Q: What does PBEsol give for a V_Zn⁰ center (site 5 of 5) in Hg₂Zn₅S₆Te (space group #160) (42-atom cell, from the pure elements) (remark: doubtful)?
A: The formation energy is 1.53 eV.